Computed values

the reaction Mo(NH)Br4* → Mo(NH)Br3* + Br* on Mo/N-terminated β-Mo2N(001) / r2SCAN+rVV10//rev-vdW-DF2 (remark: this method puts whole depositions too far uphill; the program warned about an electronic state) / ΔE of reaction with adsorbates at infinite separation: -0.94 eV
the gas-phase dissociative electron attachment e⁻ + SiHCl2Br → SiHCl2 + Br⁻ / PBE0-D3(BJ)//ωB97X-D3(BJ) (remark: not checked against measurements) / minimum energy thermochemically required for the reaction at 0 K: 0.63 eV
gas-phase DEA reaction IrH(CO) + e⁻ → Ir(CO)⁻ + H / B2GP-PLYP-D3(BJ)//ωB97X-D3(BJ) (remark: not checked against measurements) / minimum energy thermochemically required for the reaction at 0 K: 1.22 eV
WO3 (tungstic oxide) (P2_1/c, no. 14), Mg at an interstitial site (Mg_i) / HSE06 (remark: a lower state may be missing; a less sure level; the host's gap is unsure; this method missed its lab check) / transition level ε(+2/+1) measured from the VBM: 2.99 eV / transition level ε(+2/+1) measured down from the CBM: 0.12 eV